DFT (r2SCAN) run on YVFe11 (Imm2) finished: product of resistivity and electron mean free path along the least favourable axis = 23.5 ×10⁻¹⁶ Ω m², spin polarization of the current = 60 %
DFT (r2SCAN) run on monoclinic Na5P3O10 (C2/c) finished: elastic constant C44 = 22.7 GPa, elastic constant C55 = 22.0 GPa, elastic constant C66 = 25.7 GPa, elastic constant C15 = -8.9 GPa, elastic constant C25 = 0.1 GPa, elastic constant C35 = 8.2 GPa